First-principles data

crystal; symmetry; case; theory; remark; result
gas-phase dissociation ZrCl2(NMe2)2⁻ → ZrCl(NMe2)2⁻ + Cl; -; -; ωB97M-V//ωB97X-D3(BJ); not checked against measurements; D(0 K) 5.39 eV
the gas-phase dissociative ionization e⁻ + ZrOCl → ZrCl⁺ + O + 2 e⁻; -; -; B2GP-PLYP-D3(BJ)//ωB97X-D3(BJ); not checked against measurements; thermodynamic threshold (T = 0 K) 14.53 eV
BAs; F-43m, No. 216; (111) intrinsic stacking fault, compressed by 3% perpendicular to the plane, with the work term for that constant stress included, periodic images 46 Å apart; r2SCAN; "not checked against measurements; a shift away from the gap comes only from the repetition"; "calculated bandgap narrowing -0.029 eV; valence band maximum relative to that of the perfect crystal -0.021 eV; conduction band offset relative to the perfect crystal (positive upward) 0.009 eV"
beta-Ga2O3; C2/m; Li on Ga's site, in its lowest form at each charge; r2SCAN; "its two charges lie on unlike sites or axes; not checked against measurements"; "(1-/2-) level relative to the valence band maximum 0.83 eV; rate of change with pressure of ET − EV for the (-1/-2) level 14 meV/GPa; pressure derivative of the (-1/-2) level depth below the conduction-band minimum 31 meV/GPa"
gaseous HfOCl2; -; name: dichlorooxohafnium; binary-encounter-Bethe (BEB) theory on Hartree-Fock orbitals with an ωB97M-V threshold; "not checked against measurements; Hartree-Fock's electronic state may differ from DFT's"; "100 eV total electron ionisation (EI) cross-section 10.9 Å²; 200 eV total electron ionisation (EI) cross-section 8.75 Å²; 500 eV total electron ionisation (EI) cross-section 5.18 Å²; 1000 eV total electron ionisation (EI) cross-section 3.15 Å²"
a-SiO2 slab with 4.1 surface OH per nm²; -; "reaction [C11H19O2]* + HfCl4 → Cl* + [C11H19O2]HfCl3 at a full inhibitor layer of 2,2,6,6-tetramethyl-3,5-heptanedione (enol) (bound by Hthd + OH* → C11H19O2* + H2O; 1.4 per nm²), surface cell area 1.45 nm²"; optB88-vdW//r2SCAN+rVV10; "not checked against measurements; one patch of a glass that a learned potential made; the reference layer relaxed to a lower form; the slab has a lower form"; "reaction energy from the separated reactants to the adsorbed products -0.31 eV; overall reaction energy, separated reactants to separated products 0.24 eV"
Cl_i defect in amorphous In-Ga-Zn oxide, cation ratio In:Ga:Zn = 2:2:1; -; at a site where it rests at charge -1 as a chloride ion, with Cl bonded to In at 2.42 Å, In at 2.58 Å, Zn at 2.62 Å, In at 2.64 Å, Fermi level at the conduction band minimum, against ½Cl2; DD-PBE0; "a learned potential made the glass; not checked against measurements; one site in one model"; formation energy of the defect in the -1 charge state -0.12 eV
a-Al2O3 slab with 7.2 surface OH per nm²; -; "Mo(CO)6 adsorbed on a full inhibitor layer of (dimethylamino)dimethyl(octyl)silane (bound by SiMe2(nOct)(NMe2) + H* → SiC10H23* + C2H7N; 2.7 per nm²), less one molecule per cell,, surface cell area 1.11 nm²"; ωB97M-V//r2SCAN+rVV10; "not checked against measurements; one patch of a glass that a learned potential made; the slab has a lower form"; E_ads of the molecule (negative = bound) -0.61 eV